Compound & Space group & Method & Result \\
\hline
Ga₃Zn₄AuSr₂ & P4̄m2 & r²SCAN & Fermi-level density of states g(EF) in the presence of SOC 0.47 per eV per atom \\
Au₈Ag₂Cr & P1̄ & r²SCAN & Fermi-level density of states g(EF) in the presence of SOC 0.30 per eV per atom \\
HfNb3Mn8 & Cm & r²SCAN & Fermi-level density of states g(EF) in the presence of SOC 0.76 per eV per atom; cohesive energy including spin-orbit coupling 4.33 eV per atom \\
GaAu₄Ba₂Si₃ & P4̄m2 & r²SCAN & Fermi-level density of states g(EF) in the presence of SOC 0.43 per eV per atom \\
AuMnSe₂ & R3̄m & r²SCAN & Fermi-level density of states g(EF) in the presence of SOC 0.28 per eV per atom \\
PtNi₁₂Co₃ & P4/mmm & r²SCAN & Fermi-level density of states g(EF) in the presence of SOC 1.09 per eV per atom; cohesive energy including spin-orbit coupling 4.62 eV per atom \\
In₅PtCo₄ & P4/mmm & r²SCAN & Fermi-level density of states g(EF) in the presence of SOC 0.45 per eV per atom \\
GaPtMn & P6̄2m & r²SCAN & Fermi-level density of states g(EF) in the presence of SOC 0.33 per eV per atom \\